DFT results

| compound | case | functional | remark | upper-bound log10 k(p→∞) at 200 °C, with k in s⁻¹ | upper-bound log10 k(p→∞) at 300 °C, with k in s⁻¹ | upper-bound log10 k(p→∞) at 400 °C, with k in s⁻¹ |
|---|---|---|---|---|---|---|
| the gas-phase reaction GeBr → Ge + Br | - | a collision-limit estimate on ωB97M(2)//PBE0-D3(BJ) | not checked against measurements | -22.3 | -15.9 | -11.4 |
| the gas-phase reaction Cu(thd)2 → Cu(thd) + thd | thd: 2,2,6,6-tetramethyl-3,5-heptanedionato | a collision-limit estimate on r2SCAN-D4//PBE0-D3(BJ) | not checked against measurements | -16.8 | -10.0 | -5.3 |
| gas-phase reaction InH2(SiMe3) → InH2 + SiMe3 | - | a collision-limit estimate on r2SCAN-D4//PBE0-D3(BJ) | not checked against measurements | -9.1 | -4.5 | -1.3 |
| the gas-phase reaction NCl3 → NCl2 + Cl | - | a collision-limit estimate on r2SCAN-D4//PBE0-D3(BJ) | not checked against measurements | 2.9 | 5.4 | 7.1 |
| the gas-phase reaction InF2(OH) → InF(OH) + F | - | a collision-limit estimate on ωB97M(2)//PBE0-D3(BJ) | not checked against measurements | -31.1 | -22.7 | -16.8 |
| gas-phase reaction NHF2 → NF2 + H | - | a collision-limit estimate on ωB97M-V//PBE0-D3(BJ) | not checked against measurements | -17.5 | -11.5 | -7.3 |
| gas-phase reaction [AlH2(OiPr)]2 → 2 AlH2(OiPr) | - | a collision-limit estimate on ωB97M(2)//PBE0-D3(BJ) | not checked against measurements | -6.7 | -2.0 | 1.4 |
| gas-phase reaction Al(dmamp)3 → Al(dmamp)2 + dmamp | dmamp: 1-dimethylamino-2-methyl-2-propoxo | a collision-limit estimate on ωB97M-V//PBE0-D3(BJ) | not checked against measurements | -36.5 | -26.3 | -19.2 |
| the gas-phase reaction ZrCl4(SMe2) → ZrCl4 + Me2S | - | a collision-limit estimate on ωB97M(2)//PBE0-D3(BJ) | not checked against measurements | 9.4 | 10.9 | 11.9 |
| gas-phase reaction HfCp2(OMe)2 → HfCp2(OMe) + OMe | - | a collision-limit estimate on ωB97M-V//PBE0-D3(BJ) | not checked against measurements | -26.7 | -18.7 | -13.1 |
| gas-phase reaction WO2I2 → WOI2 + O | - | a collision-limit estimate on ωB97M(2)//PBE0-D3(BJ) | not checked against measurements | -57.6 | -44.4 | -35.2 |
| the gas-phase reaction Co(CO)2(NO)(NH3) → Co(CO)(NO)(NH3) + CO | - | a collision-limit estimate on PBE0-D3(BJ) | not checked against measurements; the functionals disagree widely | 4.3 | 6.7 | 8.4 |
| the gas-phase reaction AuCl(PMe3) → AuCl + PMe3 | - | a collision-limit estimate on CCSD(T)//PBE0-D3(BJ) | not checked against measurements | -14.4 | -8.8 | -4.8 |
| gas-phase reaction [ZnMeCl]2 → 2 ZnMeCl | - | a collision-limit estimate on PBE0-D3(BJ) | not checked against measurements | 8.5 | 9.9 | 10.8 |
| gas-phase reaction IrCp(C2H4)2 → Ir(C2H4)2 + Cp | - | a collision-limit estimate on ωB97M(2)//PBE0-D3(BJ) | not checked against measurements; far from the other functionals | -23.7 | -16.1 | -10.7 |
| gas-phase reaction Hf(NMe2)3(Me-amd) → Hf(NMe2)3 + Me-amd | Me-amd: N,N'-dimethylacetamidinato | a collision-limit estimate on CCSD(T)//PBE0-D3(BJ) | not checked against measurements; the program warned about an electronic state | -34.8 | -25.2 | -18.5 |
| gas-phase reaction Zn(CH2SiMe3)Cl → ZnCl + CH2SiMe3 | - | a collision-limit estimate on ωB97M-V//PBE0-D3(BJ) | not checked against measurements | -15.8 | -9.7 | -5.4 |
| gas-phase reaction ReMe(CO)5 → ReMe(CO)4 + CO | - | a collision-limit estimate on CCSD(T)//PBE0-D3(BJ) | not checked against measurements | 1.9 | 4.8 | 6.9 |
| gas-phase reaction [BaF2]2 → 2 BaF2 | - | a collision-limit estimate on PBE0-D3(BJ) | not checked against measurements | -5.6 | -1.4 | 1.5 |
| gas-phase reaction NbEtF4 → NbF4 + Et | - | a collision-limit estimate on ωB97M-V//PBE0-D3(BJ) | not checked against measurements | -3.8 | 0.3 | 3.1 |
| gas-phase reaction PMe2(SiH3) → PMe2 + SiH3 | - | a collision-limit estimate on PBE0-D3(BJ) | not checked against measurements | -12.3 | -7.0 | -3.3 |
| gas-phase reaction [Ga(OH)3]2 → 2 Ga(OH)3 | - | a collision-limit estimate on CCSD(T)//PBE0-D3(BJ) | not checked against measurements | -2.4 | 1.2 | 3.6 |
| gas-phase reaction Zr(CF3)Cl3 → ZrCl3 + CF3 | - | a collision-limit estimate on ωB97M(2)//PBE0-D3(BJ) | not checked against measurements | -10.8 | -5.6 | -2.0 |
| gas-phase reaction MoO2(OMe)2 → MoO2(OMe) + OMe | - | a collision-limit estimate on CCSD(T)//PBE0-D3(BJ) | not checked against measurements | -25.2 | -17.4 | -11.9 |